[r2SCAN] Ge49Te33Se18 glass (at.%) (remark: a learned potential made the glass): static dielectric constant = 28.302
[r2SCAN+rVV10] As5Se68S27 glass (at.%) (remark: a learned potential made the glass): harmonic heat capacity (100 K) = 0.252 J/(g K), harmonic heat capacity (150 K) = 0.301 J/(g K), harmonic heat capacity (200 K) = 0.327 J/(g K), harmonic heat capacity (250 K) = 0.343 J/(g K), harmonic heat capacity (300 K) = 0.352 J/(g K), harmonic heat capacity (400 K) = 0.362 J/(g K)
[r2SCAN+rVV10] amorphous B80H20 at 1.748 g/cm³ (remark: a learned potential made the glass; the alloy has partly unmixed; this method failed its lab check; its conductivities tend to be low): Allen-Feldman thermal conductivity (600 K) = 1.11 W/(m K)
[r2SCAN+rVV10] (SiO2)0.773(B2O3)0.117(P2O5)0.061(La2O3)0.049 glass (remark: a learned potential made the glass): harmonic heat capacity (100 K) = 0.257 J/(g K), harmonic heat capacity (150 K) = 0.386 J/(g K), harmonic heat capacity (200 K) = 0.496 J/(g K), harmonic heat capacity (250 K) = 0.588 J/(g K), harmonic heat capacity (300 K) = 0.666 J/(g K), harmonic heat capacity (400 K) = 0.788 J/(g K)
[r2SCAN+rVV10] B48N44H8 glass (mass density 2.924 g cm⁻³) (remark: a learned potential made the glass): Cahill-Pohl minimum thermal conductivity at 300 K = 1.9 W/(m K), Cahill-Pohl minimum thermal conductivity at high temperature = 4.7 W/(m K), longitudinal speed of sound = 13.4 km/s, transverse speed of sound = 8.06 km/s
[r2SCAN+rVV10] As49Te30Se21 glass (at.%) (remark: a learned potential made the glass; this method failed its lab check; its conductivities tend to be low): Allen-Feldman thermal conductivity (100 K) = 0.121 W/(m K), Allen-Feldman thermal conductivity (150 K) = 0.126 W/(m K), Allen-Feldman thermal conductivity (200 K) = 0.129 W/(m K), Allen-Feldman thermal conductivity (250 K) = 0.130 W/(m K), Allen-Feldman thermal conductivity (400 K) = 0.131 W/(m K), Allen-Feldman thermal conductivity (500 K) = 0.131 W/(m K)
[r2SCAN+rVV10] amorphous Zr54Hf38Ba8 oxynitride with 25% N (remark: a learned potential made the glass; this method failed its lab check; its conductivities tend to be low): Allen-Feldman thermal conductivity (600 K) = 0.939 W/(m K)
[r2SCAN+D3] Si17As11Se72 glass (at.%) (remark: a learned potential made the glass): formation energy = -0.206 eV/atom